trigonal Na2MnN2(11-20) surface [P-3m1, #164], 5.9 Å film by DFT-PBEsol (remark: doubtful) => mean distance to the nearest neighbour 2.003 Å, distance between the film's outermost nuclei 6.158 Å, shortest distance between two atoms 1.704 Å
trigonal Co2NiSi6(10-10) surface [P-3m1, #164], 9.7 Å film by DFT (LDA) => mean distance to the nearest neighbour 2.264 Å, distance between the film's outermost nuclei 8.552 Å, shortest distance between two atoms 2.235 Å
orthorhombic SnSi2CGe2(010) surface [Imm2, #44], 3.9 Å film by DFT-PBE => mean distance to the nearest neighbour 2.304 Å, distance between the film's outermost nuclei 3.086 Å, shortest distance between two atoms 1.961 Å
orthorhombic TaW(010) surface [Cmmm, #65], 6.9 Å film by DFT-PBE => mean distance to the nearest neighbour 2.760 Å, distance between the film's outermost nuclei 4.661 Å, shortest distance between two atoms 2.723 Å
HfZr, (11-20) thin film, about 10 Å thick, with Ga for the outermost Hf by DFT-PBE => mean distance to the nearest neighbour 2.977 Å, height between the outermost atoms 7.625 Å, distance from a replaced site to the nearest atom of the rest of the film 2.921 Å
trigonal WSSe [P-3m1, #164], two-dimensional structure, 1 layer by PBE+D3(BJ) => mean distance to the nearest neighbour 2.456 Å, height between the outermost atoms 3.264 Å, lattice constant a 3.222 Å
layered LiCoO2 [R-3m], (11-20) surface, 7.0 Å film by DFT-PBEsol => mean distance to the nearest neighbour 1.896 Å, distance between the film's outermost nuclei 5.478 Å, shortest distance between two atoms 1.841 Å
tetragonal SnCO4(100) surface [I-4, #82], 9.7 Å film by DFT-PBE => mean distance to the nearest neighbour 1.505 Å, distance between the film's outermost nuclei 8.941 Å, shortest distance between two atoms 1.282 Å
monoclinic Mo2S3Se [C2/m, #12], two-dimensional structure, 2 layers by PBE+D3(BJ) => mean distance to the nearest neighbour 2.421 Å, height between the outermost atoms 9.456 Å, mean spacing of the layers 6.264 Å
1T-RhTe2(10-10) surface, 10.2 Å film by DFT-PBEsol => mean distance to the nearest neighbour 2.572 Å, distance between the film's outermost nuclei 8.508 Å, shortest distance between two atoms 2.535 Å
paraguanajuatite (Bi2Se3), two-dimensional structure, 2 layers by PBE+D3(BJ) => mean distance to the nearest neighbour 2.903 Å, height between the outermost atoms 16.52 Å, mean spacing of the layers 9.509 Å
NiAs-type NiBi(11-20) surface [P6_3/mmc, #194], 6.2 Å film by DFT (r2SCAN) => mean distance to the nearest neighbour 2.620 Å, distance between the film's outermost nuclei 4.189 Å, shortest distance between two atoms 2.578 Å
rhombohedral BeSnAs2(11-20) surface [R3m, #160], 6.0 Å film by DFT-PBE => mean distance to the nearest neighbour 2.363 Å, distance between the film's outermost nuclei 4.615 Å, shortest distance between two atoms 2.225 Å
monoclinic Sr3Ca2O5(010) surface [C2/m, #12], 7.0 Å film by DFT (LDA) => mean distance to the nearest neighbour 2.271 Å, distance between the film's outermost nuclei 5.283 Å, shortest distance between two atoms 2.200 Å
tetragonal CeHfN2(110) surface [P4/mmm, #123], 7.1 Å film by DFT-PBEsol => mean distance to the nearest neighbour 2.274 Å, distance between the film's outermost nuclei 4.992 Å, shortest distance between two atoms 2.088 Å
monoclinic ScInN2(010) surface [C2/m, #12], 6.4 Å film by DFT (LDA) => mean distance to the nearest neighbour 2.107 Å, distance between the film's outermost nuclei 4.886 Å, shortest distance between two atoms 2.020 Å